DFT results

CH3C(O)2CC(C)O(a) → CH3C(O)O(a) + CC(C)O(a) on the molybdenum (110) surface by rev-vdW-DF2 (remark: not checked against measurements) -> reaction energy for separately adsorbed reactants and products -0.05 eV
reaction CH2NH2* → CH2* + NH2* on Si/Ti-terminated C54-TiSi2(131) (axes a < b < c) by rev-vdW-DF2 (remark: not checked against measurements) -> reaction energy for separately adsorbed reactants and products -0.75 eV
reaction RuO(tmm)* → RuO* + tmm* on Ru(10-15), tmm: trimethylenemethane by r2SCAN+rVV10//rev-vdW-DF2 (remark: this method puts whole depositions too far uphill) -> reaction energy for separately adsorbed reactants and products -0.03 eV
otherwise clean Si(001)-2×1 with one P atom at the other end of the first atom's dimer, reaction H* + H* → H2(g) (recombinative desorption) at neighbouring atoms of two dimers in one row (Si-H and Si-H), 2.36 nm² surface cell by rev-vdW-DF2//r2SCAN+rVV10 (remark: not checked against measurements; a bare dimer is flat rather than buckled in some state) -> reaction energy to the separated products 1.85 eV, pre-desorption reaction energy (to adsorbed products) 1.81 eV, energy of desorption of the gaseous product 0.05 eV
a-Al2O3 with an OH site density of 7.2 sites/nm², reaction ethanedithiol → C2H5S2* + H* (by S-H scission; ethanedithiol = 1,2-ethanedithiol), 1.11 nm² supercell by rev-vdW-DF2//r2SCAN+rVV10 (remark: not checked against measurements; one patch of a glass that a learned potential made; the slab has a lower form) -> energy of the adsorbed products relative to the separated reactants -0.79 eV
dissociation of Ta(NH3)Cl* into Ta(NH3)* and Cl* on N-terminated ε-TaN(10-11) by r2SCAN+rVV10//rev-vdW-DF2 (remark: this method puts whole depositions too far uphill) -> reaction energy for separately adsorbed reactants and products 0.16 eV
the reaction ZnCl2* → ZnCl* + Cl* on Ir(111) by rev-vdW-DF2 (remark: this method puts whole depositions too far uphill) -> reaction energy for separately adsorbed reactants and products -0.16 eV
NH2NH(a) → NH2(a) + NH(a) on the rhodium (111) surface by r2SCAN+rVV10//rev-vdW-DF2 (remark: not checked against measurements; the slab's lower magnetic state isn't used) -> reaction energy for separately adsorbed reactants and products -1.28 eV
methylated amorphous SiO2 (a model of SiOCH), with 2.8 Si-CH3 and 1.4 OH per nm², reaction OH* + EtSH → SEt* + H2O (EtSH = ethanethiol), 1.45 nm² cell by optB88-vdW//r2SCAN+rVV10 (remark: not checked against measurements; one patch of a glass that a learned potential made; the slab may have a lower form) -> energy of the adsorbed products relative to the separated reactants -0.09 eV, ΔE_rxn (separated reactants → separated products) 0.28 eV, energy required to desorb the gaseous product 0.37 eV
dissociation of adsorbed WOCl3 into WCl3* and O* on Si-terminated t-WSi2(112) (tetragonal) by RPBE//rev-vdW-DF2 (remark: this method puts whole depositions too far uphill; the surface itself rearranges) -> reaction energy for separately adsorbed reactants and products -1.15 eV
FSG (SiOF) with 7 at.% F (modeled as Si36F8O68), reaction Si-O + HCl → Si-Cl + H-O of one molecule with one Si-O bond, minimum over the sampled bonds of this type by r2SCAN+rVV10 (remark: this method missed its lab check on reaction energies; the glass is a bond-switching model) -> reaction energy ΔE referenced to the isolated molecule and the bare glass, negative if favorable -0.24 eV
a-SiOC (9 at.% C, H-free, Si42C10O64 supercell), reaction Si-O + NH3 → Si-NH2 + H-O of one molecule with one Si-O bond, avg. over 3 typical bond sites by r2SCAN+rVV10 (remark: this method missed its lab check on reaction energies; the glass is a bond-switching model; at some sites the attacked bond doesn't fully break) -> reaction energy ΔE referenced to the isolated molecule and the bare glass, negative if favorable 0.90 eV
surface reaction RuF5* + H* → RuF4* + HF* on the Al-terminated RuAl(100) surface by rev-vdW-DF2 (remark: this method puts whole depositions too far uphill) -> reaction energy for separately adsorbed reactants and products 0.08 eV
bare Co(0001), reaction SiMe2(NMe2)2 → C6H17N2Si* + H* (by C-H scission; SiMe2(NMe2)2 = bis(dimethylamino)dimethylsilane), 0.84 nm² cell by r2SCAN+rVV10 (remark: not checked against measurements) -> ΔE, separated reactants → adsorbed products, annealed surface -1.62 eV
reaction Ir(CH3NC(CH2)NCH3)* → Ir* + CH3NC(CH2)NCH3* on Si-terminated IrSi(011) (axes b < a < c) by rev-vdW-DF2 (remark: this method puts whole depositions too far uphill) -> reaction energy for separately adsorbed reactants and products 0.74 eV
Ta(CH3)2(a) → Ta(CH2)(CH3)(a) + H(a) on the Si-terminated (10-12) face of TaSi2 by r2SCAN+rVV10//rev-vdW-DF2 (remark: this method puts whole depositions too far uphill) -> reaction energy for separately adsorbed reactants and products -0.56 eV